First-principles data

hexagonal ZrAuPb [P6̄m2] by HSE06 -> elastic constant C44 40.00 GPa, highest zone-center phonon frequency of the computed cell 154.3 cm^-1, ν (Hill average) 0.344, longitudinal sound speed in the polycrystalline material 3.497 km s⁻¹, polycrystalline shear wave velocity 1.706 km s⁻¹, Debye temperature (elastic) 204.6 K